* Ca2Au4ZnGaIn2 (C222): DFT (PBEsol) crystal density 9.550 g/cm³, average distance from each atom to its closest neighbor 2.804 Å, a-axis length 5.836 Å, cell parameter along the b axis 12.48 Å, c-axis lattice parameter 5.887 Å, average nearest-neighbor distance at the 16-coordinate Ca site 3.484 Å
* VTaMo$_2$C$_2$ (Cm): DFT (PBEsol) crystal density 10.10 g/cm³, average distance from each atom to its closest neighbor 2.070 Å, a-axis length 9.707 Å, cell parameter along the b axis 2.991 Å, c-axis lattice parameter 5.160 Å, lattice parameter β (conventional cell) 100.7 degrees
* Al$_3$BN$_4$ (P$\bar{4}$3m), (110) plane strained biaxially by +0.5%: r2SCAN meta-GGA crystal density 3.305 g/cm³, average distance from each atom to its closest neighbor 1.742 Å, shortest B–X distance (X in the first shell) 1.658 Å, longest B bond length in the first coordination shell 1.668 Å, (110) out-of-plane strain -0.231 %
* GaSbO$_4$ (P2/c): HSE06 hybrid DFT crystal density 6.715 g/cm³, average distance from each atom to its closest neighbor 1.952 Å, a-axis length 4.541 Å, cell parameter along the b axis 5.551 Å, c-axis lattice parameter 5.013 Å, lattice parameter β (conventional cell) 90.83 degrees [lab value: GaSbO4 (rutile, P42/mnm): density 6.54 g/cm³]
* ordered AlGe$_{0.5}$Si$_{0.5}$ (Cm): DFT (PBEsol) crystal density 3.731 g/cm³, average distance from each atom to its closest neighbor 2.550 Å, a-axis length 5.400 Å, cell parameter along the b axis 5.168 Å, c-axis lattice parameter 5.431 Å, lattice parameter β (conventional cell) 114.7 degrees
* CdSnF6 (Fm-3m): r2SCAN meta-GGA crystal density 3.924 g/cm³, average distance from each atom to its closest neighbor 1.999 Å, a-axis length 8.360 Å, average nearest-neighbor distance at the 6-coordinate Cd site 2.212 Å
* GaCuKBO$_4$ (I$\bar{4}$): r2SCAN meta-GGA crystal density 4.769 g/cm³, average distance from each atom to its closest neighbor 1.759 Å, a-axis length 5.019 Å, c-axis lattice parameter 6.834 Å, average nearest-neighbor distance at the 4-coordinate K site 2.516 Å
* WRe2S5Te (Cm): r2SCAN+D3(BJ) crystal density 8.032 g/cm³, average distance from each atom to its closest neighbor 2.399 Å, a-axis length 13.10 Å, cell parameter along the b axis 3.130 Å, c-axis lattice parameter 9.942 Å, lattice parameter β (conventional cell) 121.1 degrees
* ZrSi$_2$Ge$_3$ (P3m1): r2SCAN meta-GGA crystal density 4.260 g/cm³, average distance from each atom to its closest neighbor 2.445 Å, a-axis length 3.976 Å, c-axis lattice parameter 20.80 Å, average nearest-neighbor distance at the 4-coordinate Zr site 2.643 Å
* Al$_6$InSb$_3$As$_4$ (C2/m): r2SCAN meta-GGA crystal density 5.286 g/cm³, average distance from each atom to its closest neighbor 2.657 Å, a-axis length 12.92 Å, cell parameter along the b axis 3.829 Å, c-axis lattice parameter 11.97 Å, lattice parameter β (conventional cell) 92.92 degrees
* ordered Sr$_{1.75}$Ca$_{0.25}$N (R3m): r2SCAN meta-GGA crystal density 3.381 g/cm³, average distance from each atom to its closest neighbor 2.540 Å, a-axis length 7.607 Å, c-axis lattice parameter 20.86 Å, average nearest-neighbor distance at the 6-coordinate N site 2.578 Å
* HfTaIr4Zn2 (P4/mmm): r2SCAN meta-GGA crystal density 17.23 g/cm³, average distance from each atom to its closest neighbor 2.696 Å, a-axis length 4.186 Å, c-axis lattice parameter 6.923 Å, average nearest-neighbor distance at the 8-coordinate Ta site 2.676 Å
* Ti2NiAg (P4mm): r2SCAN meta-GGA crystal density 7.205 g/cm³, average distance from each atom to its closest neighbor 2.630 Å, a-axis length 3.085 Å, c-axis lattice parameter 6.351 Å, average nearest-neighbor distance at the 9-coordinate Ag site 2.771 Å
* Zn$_4$OTe$_3$ (P$\bar{4}$3m), (001) plane strained biaxially by +1.5%: r2SCAN meta-GGA crystal density 5.780 g/cm³, average distance from each atom to its closest neighbor 2.298 Å, shortest O–X distance (X in the first shell) 2.087 Å, longest O bond length in the first coordination shell 2.087 Å, (001) out-of-plane strain -1.827 %
* Ga$_5$Si (P$\bar{6}$2m): r2SCAN meta-GGA crystal density 5.994 g/cm³, average distance from each atom to its closest neighbor 2.868 Å, a-axis length 5.011 Å, c-axis lattice parameter 4.799 Å, average nearest-neighbor distance at the 12-coordinate Ga site 2.910 Å
* SrCu4Ag (F-43m): r2SCAN meta-GGA crystal density 7.779 g/cm³, average distance from each atom to its closest neighbor 2.693 Å, a-axis length 7.268 Å, average nearest-neighbor distance at the 6-coordinate Cu site 2.570 Å